With LAK on r²SCAN geometries, we obtain for the nearest metal to an H on metal at an O vacancy holding one H (charge -1; with two electrons trapped on metals) in amorphous indium gallium zinc oxide with an atomic ratio of In:Ga:Zn = 2:1:3 (remark: such values missed their lab check; a learned potential made the glass; most sites may ionize in a larger cell; some sites aren't minima in HSE06; some sites include a lasting rearrangement of the glass; most sites are probably less stable than at charge +1) a gallium-71 quadrupolar coupling magnitude C_Q averaged across 4 sites where the atom is gallium of 18.0 MHz, a minimum absolute ⁷¹Ga quadrupolar coupling constant C_Q among 4 sites where that atom is Ga of 13.6 MHz, a maximum absolute ⁷¹Ga quadrupolar coupling constant C_Q among 4 sites where that atom is Ga of 25.9 MHz and a SD (1σ) of absolute ⁷¹Ga C_Q values (4 Ga sites) of 5.5 MHz.